[r²SCAN] orthorhombic TiPdSi(001) surface (Pnma, orthorhombic), thickness t = 3.7 Å: average nearest-neighbor distance = 2.421 Å, slab thickness d between the centres of the outermost atoms = 2.014 Å, minimum distance between any two atoms = 2.359 Å
[GGA-PBEsol] rhombohedral SrCoNi2(11-20) surface (R-3m, rhombohedral), thickness t = 4.0 Å: average nearest-neighbor distance = 2.396 Å, slab thickness d between the centres of the outermost atoms = 1.972 Å, minimum distance between any two atoms = 2.234 Å